formula, symmetry, system, theory, remark, result
barium monosilicide, Cmcm, -, HSE06 + SOC, -, undoped electrical conductivity over relaxation time along the c axis at room temperature 120 ×10¹⁸ per Ω m s; undoped electrical conductivity over relaxation time along the c axis at 600 K 130 ×10¹⁸ per Ω m s; undoped electrical conductivity over relaxation time along the c axis at 900 K 130 ×10¹⁸ per Ω m s
K3Tb(PO4)2, P2_1/m, -, r2SCAN, -, r.m.s. amplitude of vibration of phosphorus parallel to the a axis at 298 K 0.077 Å; r.m.s. amplitude of vibration of phosphorus parallel to the b axis at 298 K 0.078 Å; 298 K rms displacement ⟨u_c²⟩^(1/2) of phosphorus atoms 0.071 Å; r.m.s. amplitude of vibration of oxygen parallel to the a axis at 298 K 0.109 Å; r.m.s. amplitude of vibration of oxygen parallel to the b axis at 298 K 0.113 Å; 298 K rms displacement ⟨u_c²⟩^(1/2) of oxygen atoms 0.098 Å
hafnium silicide (Hf3Si2), P4/mbm, -, r2SCAN, -, pressure coefficient of the highest-frequency mode 4.7 cm-1/GPa; −d ln ω_max/d ln V 1.68; minimum Grüneisen coefficient of vibrational modes with wavenumbers of at least 50 cm-1 0.8; elastic bulk modulus 148 GPa
Zn2PtO4, Imma, at 300 K, r2SCAN, -, third- to second-order force ratio F3/F2 in percent at classical thermal displacements 15; percent of heat-carrying phonon scattering due to four-phonon processes 6; wave-like tunneling share of κL in percent 2
lithium orthoplumbate, Cmcm, -, r2SCAN, -, rms vibrational amplitude of lithium along a single axis at T = 298 K 0.104 Å; rms vibrational amplitude of lead along a single axis at T = 298 K 0.080 Å; rms vibrational amplitude of oxygen along a single axis at T = 298 K 0.089 Å
manganese vanadium selenide (Mn2VSe4), C2/m, -, r2SCAN, -, mean on-site force constant Φii of Mn 90 N/m; mean on-site force constant Φii of V 101 N/m; mean on-site force constant Φii of Se 96 N/m
RbAuI3, C2/m, -, r²SCAN and r²SCAN+rVV10, -, ε∞ 8.91; lattice contribution to the static dielectric constant 4.63; refractive index n 2.99; double refraction 1.374; below-bandgap Fresnel reflectance 0.248; electronic dipole polarizability 34.4 Å³ per formula unit
KNaPrNbO5, P4/nmm, -, r2SCAN, -, static relative permittivity 13
MgZnSi2As4, I-4, -, r2SCAN, signs depend on the cell's orientation, SHG coefficient d14 79.0 pm/V; SHG coefficient d31 0.13 pm/V
copper gallium sulfide (CuGa5S8), P-42m, temperature: 600 K, r2SCAN, -, lattice thermal conductivity along the a axis 4.8 W/m·K; κ_lat (b axis) 4.8 W/m·K; κL along c 3.4 W/m·K
indium gallium arsenide (InGa2As3), Cc, valence-band holes, HSE06 + SOC, -, "Seebeck coefficient (1e+18 cm⁻³ doping, 300 K) 432 μV/K; Seebeck coefficient (1e+19 cm⁻³ doping, 300 K) 241 μV/K; Seebeck coefficient (1e+20 cm⁻³ doping, 300 K) 96 μV/K; Seebeck coefficient (1e+21 cm⁻³ doping, 300 K) 38 μV/K"
Sr4SbNTe, Cmcm, temperature: 300 K, r²SCAN+rVV10, -, lattice thermal conductivity (kL) 2.0 W/m·K; isotopically pure lattice thermal conductivity 2.0 W/m·K; κ_lat (grain size 100 nm) 1.5 W/m·K; lattice contribution to the thermal diffusivity 1.6 mm²/s; CV/V 1.27 MJ/(m³ K); anharmonic phonon line width in % of frequency (heat-capacity-weighted average) 2.6